Simulation summary

PBEsol predicts that TiSi2 as a non-crystalline solid (prepared by the melt-quenching technique) (remark: a learned potential made the glass) has a shortest distance from Ti to the nearest Ti of 2.66 Å, a shortest distance from Ti to the nearest Si of 2.40 Å and a shortest distance from Si to the nearest Si of 2.29 Å.
PBEsol predicts that randomly distributed Ti_Al substitutional defects in tetragonal TiAl3 (I4/mmm, no. 139) (12.0 point defects per 100 sites of the D0₂₂ lattice, corresponding to 16% of the aluminum sites) has a shortest distance from Ti to the nearest Ti of 2.69 Å, a shortest distance from Ti to the nearest Al of 2.66 Å and a shortest distance from Al to the nearest Al of 2.67 Å.
PBEsol gives randomly distributed Ti vacancies in cubic TiC (Fm-3m, no. 225) (Ti-site fraction 24%, overall site fraction 12.0/100) (remark: many defects may have changed form on relaxing; some light atoms bonded to each other; not fully relaxed) a shortest distance from Ti to the nearest Ti of 2.71 Å, a shortest distance from Ti to the nearest C of 1.89 Å and a shortest distance from C to the nearest C of 1.27 Å.